Simulation summary

1. an interstitial H2 molecule in amorphous InGaZnO4, Fermi level at the conduction band minimum, against H2 gas: HISS (remark: a learned potential made the glass; not checked against measurements) intact-H₂ formation energy standard deviation (over sites next to voids, defect charge 0) 0.09 eV
2. the aqueous oxidation of the Ge-Si bond of GeHF2-SiH3 (a cluster model of SiGe) by H2O2, 3 further explicit waters, etchant at 1 mol/L, multistep oxidation: LC-ωPBE-D3(BJ)/SMD//B3LYP-D4 (remark: this method missed its lab check; in ωB97M-V/SMD it lies below a neighboring minimum, so is no barrier from that side) first transition-state free energy with respect to infinitely separated reactants (silicon–oxygen bond formation and hydrogen transfer, 25 °C) 50.5 kJ mol⁻¹, ΔG‡ of the second TS (Ge–Si scission with H transfer, 25 °C) measured from the separated reactants 56.6 kJ mol⁻¹
3. Cu, substitutional antimony atom: DFT-PBEsol (remark: this method missed its lab check) formation energy change ΔE_form for a -1.5% hydrostatic change in cell volume 178 meV, formation energy change ΔE_form for a +1.5% hydrostatic change in cell volume -171 meV, ΔEf at -2% biaxial strain in the (111) plane 292 meV, ΔEf at +2% biaxial strain in the (111) plane -298 meV, strain-induced shift in formation energy, uniaxial stress along [100], ε = -1% 16 meV, strain-induced shift in formation energy, uniaxial stress along [100], ε = +1% -24 meV
4. amorphous SiO₂ with 4.1 OH/nm², reaction O-[C4H12NSi]* + Ru(EtCp)(dmpd) → O-Ru(EtCp)* + [C4H12NSi]dmpd (Ru(EtCp)(dmpd) = (2,4-dimethylpentadienyl)(ethylcyclopentadienyl)ruthenium) at a full inhibitor layer of bis(dimethylamino)dimethylsilane (bound by SiMe2(NMe2)2 + H* → SiC4H12N* + C2H7N; 2.1 per nm²), 1.45 nm² supercell, gas pressure 10 Pa: transition-state theory on r²SCAN+rVV10 (remark: not checked against measurements; from a constrained structure, not a true saddle; one patch of a glass that a learned potential made; the final products' energy is unknown; the slab has a lower form; with estimated vibrations) log10 of the net rate per site in s⁻¹ at 150 °C, ignoring competing reactions -40.2, log10 of the net rate per site in s⁻¹ at 250 °C, ignoring competing reactions -32.8, log10 of the net rate per site in s⁻¹ at 350 °C, ignoring competing reactions -27.8
5. Si, carbon–antimony complex (Cᵢ–Sb(Si)), charge +2, spin 1/2, about Cs symmetry, nucleus: Si with 4 Si at 2.34 to 2.36 Å, 3.25 Å from the atom with the most spin, mean of 2 alike: DD-PBE0 on HSE06 geometries local spin population from Voronoi analysis 0.036 electrons
6. NH₂/NH-terminated amorphous Si₃N₄ (4.3 NH₂/nm², 4.3 NH/nm²), reaction [C5H8O2]H* + RuO4 → [C5H8O2]ORuO2(OH)* at a full inhibitor layer of pivalic acid (bound by tBuCOOH + NH2* → C5H9O2* + NH3; 3.4 per nm²), supercell area of 1.16 nm²: r²SCAN+rVV10 (remark: an unconfirmed saddle; one patch of a glass that a learned potential made; the slab has a lower form) Bader atomic charge of the C atom taking part in the reaction, at the transition state -0.07 e, Bader atomic charge of the H atom taking part in the reaction, at the transition state 0.43 e
7. clean C54-TiSi₂(001), reaction BuSH → C4H9S* + H* (by C-H scission; BuSH = butanethiol), 1.57 nm² supercell, gas pressure 10 Pa: transition-state theory on rev-vdW-DF2//r²SCAN+rVV10 (remark: this method missed its lab check on sticking probabilities; assumes that the H is carried off; other bonds change too; the slab has a lower form; with estimated vibrations) log10 of the net rate per site in s⁻¹ at 150 °C, ignoring competing reactions 1.9, log10 of the net rate per site in s⁻¹ at 250 °C, ignoring competing reactions 2.8, log10 of the net rate per site in s⁻¹ at 350 °C, ignoring competing reactions 2.2, log10 of the net rate per site in s⁻¹ at 450 °C, ignoring competing reactions 1.8
8. W(110) (clean surface), reaction HfCp2Cl2 → C10H9Cl2Hf* + H* (by C-H scission; HfCp2Cl2 = dichlorobis(cyclopentadienyl)hafnium) at a full inhibitor layer of butanethiol (bound by BuSH → C4H9* + S* + ½ H2; 2.7 per nm²), supercell area of 1.48 nm²: optB88-vdW//r²SCAN+rVV10 (remark: not checked against measurements; the inhibitors move aside, over an unknown barrier) energy of the transition state with respect to the separated reactants 0.74 eV, activation barrier from the adsorbed state 1.79 eV, ETS(inhibited) − ETS(uninhibited), each at its best site 2.28 eV, final-state energy with products adsorbed, relative to reactants at infinite separation 0.07 eV
9. m-HfO₂ (100) slab in vacuum (P21/c, 6 cation layers), both in-plane lattice parameters strained by -1.5%, bare faces: HSE06 on r²SCAN+rVV10 geometries (remark: not checked against measurements; the k-mesh can miss a band edge) average ionization potential of the two surfaces 8.29 eV, χ (mean of both faces) 2.89 eV, calculated energy gap (counting any surface states) 5.40 eV
10. Na₃AgIn₂ (Fd-3m, no. 227), relaxed using the r2SCAN functional: DFT-r2SCAN resistivity–mean free path product, constant-λ approximation 33.3 ×10⁻¹⁶ Ω m²
11. transition structure for RuHCl(CO)₄ formation from Ru(CO)₄ and HCl by gas-phase oxidative addition, on the singlet surface: ωB97X-D3(BJ) imaginary frequency ν‡ (absolute value) 294 1/cm, sum of Hirshfeld charges on the atoms of the first reactant 0.08 e
12. RuSi (Pm-3m, no. 221), H trapped at a vacancy of Si, H adjacent to 2 Ru and 2 Si, including the cost of creating the Si vacancy, relative to gas-phase H₂ and pure silicon: DFT-r2SCAN (remark: not checked against measurements) solution energy without ZPE correction 0.89 eV, heat of solution with zero-point correction 0.93 eV
13. the reaction 1/2 [RuCl2(CO)3]2(g) + 1/3 B2H6(g) → Ru(s) + 2/3 BCl3(g) + 3 CO(g) + H2(g): RPBE//rev-vdW-DF2 (remark: this method missed its lab check, putting depositions too far uphill) reaction energy from total electronic energies 1.86 eV, ΔG_rxn (200 °C, each gas at 1 bar) -1.03 eV, ΔG_rxn (300 °C, each gas at 1 bar) -1.57 eV, ΔG_rxn (400 °C, each gas at 1 bar) -2.09 eV
14. bare anatase TiO2(101), ordered monolayer of the carboxylic acid C12H24O2 (R-COOH → RCOO* + H*, R = undecyl, H* on a surface anion): optB88-vdW on rev-vdW-DF2 geometries (remark: this kind of calculation missed its lab check) surface density that minimises the energy per adsorbed molecule (2.58, 3.45 and 5.17 compared) 5.17 molecules/nm²
15. vacant Si site near the interface between a SiO₂ overlayer and Si₀.₇₅Ge₀.₂₅(001) constrained to the in-plane lattice of Si, 0.6 Å from interface 2 on the Si₀.₇₅Ge₀.₂₅ side, at a site with 2 O and 2 Si nearest neighbours: TASK (remark: one site in one model; includes a wider rearrangement of the stack; not converged with the cell's size; the same calculation in HSE06 missed its lab check) spacing of the (q/q−1) and (q+1/q) charge transition levels, U_eff = ε(q/q−1) − ε(q+1/q), at q = 0 1.57 eV, spacing of the (q/q−1) and (q+1/q) charge transition levels, U_eff = ε(q/q−1) − ε(q+1/q), at q = -1 -0.68 eV
16. Ni_2 cluster on 1L-MoS₂, most stable configuration found, no reaction with the surface: r²SCAN+rVV10 (remark: this method missed its lab check) energy released per atom when isolated adatoms aggregate into the cluster (positive if exothermic) 0.03 eV, E_(N−1) + E1 − EN (adsorbed clusters and isolated adatom) 0.06 eV, E_f/atom, referenced to the bulk metal 1.55 eV, average binding energy per atom of the supported cluster, free-atom reference (positive = bound) 3.30 eV
17. bare m-HfO₂(-111) surface, reaction Hf(CF3COO)2* + CF3COOH(g) → Hf(CF3COO)3* + H* (on O) at a top Hf atom (originally bonded to 6 O), cell area 1.31 nm²: rev-vdW-DF2//r²SCAN+rVV10 (remark: not checked against measurements; a state may be metastable) reaction energy of the ligand's uptake -1.93 eV
18. the gas-phase ion-pair formation e⁻ + GeH2MeCl → GeH2Cl⁻ + CH3⁺ + e⁻: CCSD(T)//ωB97X-D3(BJ) (remark: not checked against measurements) thermodynamic threshold energy at 0 K 10.91 eV
19. GaN (P63mc) with Ge on 1.39% of the Ga sites (6.1×10²⁰ cm⁻³), periodic array of neutral dopants, at the undoped r2SCAN lattice, no spin-orbit coupling: DFT-r2SCAN (remark: not checked against measurements) ratio of free-electron concentration to dopant concentration 1
20. Al3Sc (Pm-3m), free-standing 1.31 nm diameter [111] nanowire, 56 atoms per repeat, as Al42Sc14: RPBE on rescaled r²SCAN geometries (remark: this method missed its lab check on elements' work functions) work function Φ 3.72 eV
21. neutral N atom interacting with a neutral V atom in vacuum, lowest state found, referenced to the free atoms: scalar-relativistic PBE0 (remark: not checked against measurements) interaction potential at an internuclear distance of 1.4 Å -3.950 eV
22. AlN (10-10) face with all top aluminum sites singly occupied by NH₂ and all top nitrogen sites singly occupied by hydrogen, Hf atom (in C6H18HfN3; bonded to 3 N, and to 2 N of the surface) of the adsorbed product of the step N-H* + Hf(NMe2)4 → N-Hf(NMe2)3* + HNMe2, adsorbed at an areal density of 1.08/nm²: r²SCAN+rVV10 (remark: the product may have lower forms) minimum bond distance r_min(Hf–N) 2.04 angstrom, maximum Hf–N bond length 2.12 angstrom, length of the shortest bond from hafnium to surface nitrogen 2.09 angstrom, longest adsorbate–surface Hf–N bond 2.40 angstrom, z coordinate relative to the highest non-hydrogen atom of the slab without adsorbate 1.6 angstrom
23. MoO₂Br₂ on the (110) surface of molybdenum precovered with 23.2 boron atoms per nm², A = 1.12 nm²: rev-vdW-DF2 (remark: this method missed its lab check on clean surfaces; it may split as it lands; it binds differently on the clean surface) ΔE_ads relative to the clean surface (positive = weaker adsorption) 4.91 eV
24. isolated GaN(11-20) slab of 10 cation planes built from the P6_3mc wurtzite phase, after adsorption of 1 H₂O per 29 Å² on each of the two surfaces: r²SCAN+rVV10 (remark: not checked against measurements) cation Bader charge averaged over cation layer 1 on both sides (layer 1 = outermost) 1.62 e, cation Bader charge averaged over cation layer 2 on both sides (layer 1 = outermost) 1.63 e, cation Bader charge averaged over cation layer 3 on both sides (layer 1 = outermost) 1.62 e, cation Bader charge averaged over cation layer 4 on both sides (layer 1 = outermost) 1.62 e, cation Bader charge averaged over cation layer 5 on both sides (layer 1 = outermost) 1.62 e